Simulation summary

| formula | space group | case | functional | remark | result |
|---|---|---|---|---|---|
| amorphous In-Zn oxide (In:Zn = 1:3) | - | O atom (bonded to 1 In and 3 Zn; to 1 In and 4 Zn without the defect; 2.43 Å from the defect) at an O vacancy (charge 0; the missing O was bonded to 2 In and 2 Zn; nearest metals Zn at 1.5 Å, In at 1.9 Å, In at 2.4 Å, Zn at 2.6 Å and Zn at 3.0 Å) | r2SCAN | such values missed their lab check; a learned potential made the glass; it may ionize in a larger cell; includes a lasting rearrangement of the glass | electric quadrupole coupling constant C_Q of the O-17 nucleus 1.94 MHz; quadrupolar asymmetry 0.72 |
| HfN | #225 | Mn diffusion via vacancies, occupying the Hf lattice site, associated with a missing Hf atom | RPBE on r2SCAN geometries | not checked against measurements | solute–vacancy binding energy (positive = attractive) -0.01 eV |
| dmpd adsorbed on Ru(10-15) | - | dmpd: 2,4-dimethylpentadienyl | rev-vdW-DF2 | - | minimum bond length from adsorbed-species carbon to surface ruthenium 2.15 Å; r$_{max}$(C–C), adsorbate-internal bonds 1.51 Å |
| PF$_{3}$ adsorbed on the Si-terminated (10$\bar{1}$1) surface of hexagonal MoSi$_{2}$ | - | - | detailed balance with unit sticking on optB88-vdW//rev-vdW-DF2 | the same calculation in rev-vdW-DF2 missed its lab check on binding energies | log10 of the rate constant for desorption in s⁻¹ at 200 °C 6.8; log10 of the rate constant for desorption in s⁻¹ at 300 °C 8.5; log10 of the rate constant for desorption in s⁻¹ at 400 °C 9.7 |
| chlorine-passivated Si(111) surface with one Cl per outermost Si atom | - | surface Cl atom (bonded to In of the adsorbate; 2.9 Å above the adsorbate-free surface's top heavy atom) beside reacted InMe3 (split into C2H6ClIn (with Cl from the slab, with no bond to the surface) and CH3 (on Si)), θ = 0.87 nm⁻² | r2SCAN+rVV10 | other products may be lower | Cl–In bond length to the adsorbate 2.40 Å |
| Si$_{3}$N$_{4}$/GaN (polar faces) | - | N atom (bonded to 4 Si at 1.72 to 1.92 Å; 3.6 Å into the amorphous Si3N4 from the interface at the N face (000-1) of GaN) in a stack | r2SCAN ΔSCF on HSE06 geometries | atoms' shifts narrowly missed their lab check; one small model of the interface; includes this model's interface dipole | core-level shift (CLS) of N 1s from its mean binding energy at interior sites of the GaN 0.38 eV |
| 4H-SiC | #186 | H interstitial defect neighboring a vacancy on the Si sublattice (H$_{i}$–V$_{Si}$), 4H polytype, charge -1, spin 1, on the hexagonal site of Si, about C3v symmetry, nucleus: C with 1 H at 1.10 Å and 3 Si at 1.86 Å, 3.31 Å from the atom with the most spin | r2SCAN on HSE06 geometries | - | atomic spin population (Voronoi partitioning) 0.007 electrons |
| the reaction CHCHCHC* → CCHCHC* + H* on Si-terminated NbSi2(10-12) | - | - | harmonic transition-state theory on r2SCAN+rVV10//rev-vdW-DF2 | the same calculation in rev-vdW-DF2 missed its lab check on barriers | log10 of the forward rate coefficient in s⁻¹ at 200 °C 4.2; log10 of the forward rate coefficient in s⁻¹ at 300 °C 5.7; log10 of the forward rate coefficient in s⁻¹ at 400 °C 6.8; lg(k$_{rev}$/s⁻¹) at 300 °C, site-normalised, unit coverages 4.6 |
| In-Ga-Zn oxide (amorphous, 1:1:2 metal atomic ratio) | - | O atom (of a hydroxyl; neighbours Zn at 1.91 Å (which has 4 O), Zn at 2.05 Å (5 O); H at 0.966 Å; 0.97 Å from the defect) at interstitial H (charge -1; as a hydroxyl; nearest metals Zn at 2.5 Å, Zn at 2.6 Å, Ga at 2.9 Å, In at 3.4 Å and Ga at 3.5 Å) | LAK ΔSCF on r2SCAN geometries | a learned potential made the glass; metals trap two of the electrons, and in HSE06 such forms are almost never as stable as charge +1; without the cell's charged background, about 0.2 eV higher per unit of positive charge | XPS chemical shift ΔE$_{b}$ of the O 1s level relative to its mean in the defect-free film 1.50 eV |
| gaseous BeCl2 in the saturated vapor over solid BeCl2 | - | chain structure, space group Ibam, 2 formula units per primitive cell | r2SCAN+rVV10//rev-vdW-DF2 | the same calculation in rev-vdW-DF2 missed its lab check on differences between like compounds; melting and decomposition are ignored | y$_{i}$ at T$_{sat}$(1 Torr) 0.69 |
| TaP | #109 | freestanding 0.57 nm thick membrane with (001) surface orientation, made, asymmetric slab of 4 atomic layers, Ta-terminated top surface, T = 300 K, transport along the lower-conductivity in-plane <100> direction | RPBE on rescaled r2SCAN geometries | not checked against measurements; functionals differ widely on its moments | ballistic conductance per unit width for a Fermi level shift of -0.2 eV 4.15 G₀/nm; ballistic conductance per unit width for a Fermi level shift of -0.1 eV 4.62 G₀/nm; ballistic conductance per unit width for a Fermi level shift of +0.1 eV 4.24 G₀/nm; ballistic conductance per unit width for a Fermi level shift of +0.2 eV 3.44 G₀/nm |
| the reaction N2* → 2 N* on Mo(110) | - | - | RPBE//rev-vdW-DF2 | - | forward activation barrier from the adsorbed reactant 0.59 eV; apparent activation barrier, referenced to the gas-phase reactant -0.19 eV |